Computed values

With r²SCAN+rVV10, we obtain for RuC3O3Br2 (C2/m, no. 12) a K_0 of 13 GPa. With r²SCAN, we obtain for BiGa5Ba5 (P-6m2, no. 187) a K_0 of 32 GPa. Calculations on AlRu4Si3 (I4/mmm, no. 139) with r²SCAN yield a K_0 of 269 GPa. Calculations on germanium(IV) sulfate (C2/c, no. 15) with r²SCAN+rVV10 yield a K_0 of 20 GPa. Calculations on InNiCa (C2/m, no. 12) with r²SCAN yield a K_0 of 52 GPa. With r²SCAN, we obtain for La4N2S3 (Pnnm, no. 58) a K_0 of 58 GPa. With r²SCAN, we obtain for BiAuAg (P4/nmm, no. 129) a K_0 of 87 GPa. Calculations on NbRhCa2O6 (P21/c, no. 14) with r²SCAN yield a K_0 of 186 GPa. With r²SCAN, we obtain for Al4GaZn (P21/m, no. 11) a K_0 of 85 GPa. With r²SCAN, we obtain for AlLaCa (P63/mmc, no. 194) a K_0 of 40 GPa. Calculations on Ir3RhHf4 (I4/mmm, no. 139) with r²SCAN yield a K_0 of 189 GPa. Calculations on La2RuPt3Si4 (P-4m2) with r²SCAN yield a K_0 of 157 GPa. With r²SCAN, we obtain for CsMnS3C3N3 (P21/c, no. 14) a K_0 of 14 GPa. With r²SCAN, we obtain for TcMg3H7 (P63/mmc, no. 194) a K_0 of 66 GPa. With r²SCAN, we obtain for RhLaN3 (Cmmm, no. 65) a K_0 of 115 GPa. With r²SCAN, we obtain for YNi4P3 (P4/mmm) a K_0 of 167 GPa. With r²SCAN, we obtain for Sc6Ga2ON (Fm-3m) a K_0 of 115 GPa. Calculations on Al3GaHf2 (R-3m, no. 166) with r²SCAN yield a K_0 of 128 GPa. Calculations on TiW3 (P4/mmm) with r²SCAN yield a K_0 of 261 GPa. Calculations on NH6VP2O6 (Cmc21, no. 36) with r²SCAN+U+rVV10 yield a K_0 of 57 GPa. Calculations on Cu2RuY3 (P4/mmm, no. 123) with r²SCAN yield a K_0 of 86 GPa. Calculations on SnIn2Ag9 (P4/mmm, no. 123) with r²SCAN yield a K_0 of 91 GPa. With r²SCAN, we obtain for Ni2Zr3Y2 (C2/m, no. 12) a K_0 of 77 GPa. Calculations on Fe3Zr2Hf (P4/mmm, no. 123) with r²SCAN yield a K_0 of 134 GPa.